Computed values

## Ti3PdO in I4/mcm
DFT-r2SCAN results
remark: the magnetic order is undecided
net magnetic moment: 0.26 μB/atom

## As5Sr8Te in I-4, tetragonal
r2SCAN+rVV10 results
net magnetic moment: 0.00 μB/atom

## Ba7Mo4N16Sr5 in P21, monoclinic
DFT-HSE06 results
net magnetic moment: 0.00 μB/atom

## BiSi15Zr48 in P1, triclinic
DFT-r2SCAN results
net magnetic moment: 0.00 μB/atom

## CaS4Sn3 in Cm, monoclinic
r2SCAN+rVV10 results
net magnetic moment: 0.00 μB/atom

## delafossite AgFeO2 in R-3m, rhombohedral
DFT-HSE06 results
net magnetic moment: 1.25 μB/atom

## In20La12O47Se in P1, triclinic
DFT-HSE06 results
net magnetic moment: 0.00 μB/atom

## B2Ru5Ta3 in P4/mbm, tetragonal
DFT-r2SCAN results
net magnetic moment: 0.00 μB/atom

## KHCO3 in P21/c
r2SCAN+rVV10 results
net magnetic moment: 0.00 μB/atom

## Cu16La15LuO48 in R3, rhombohedral
r2SCAN+U results
net magnetic moment: 0.00 μB/atom

## Ba2SiSe2S2 in P21/m
r2SCAN+rVV10 results
net magnetic moment: 0.00 μB/atom

## AgGaMgTe3 in C2221, orthorhombic
DFT-r2SCAN results
net magnetic moment: 0.00 μB/atom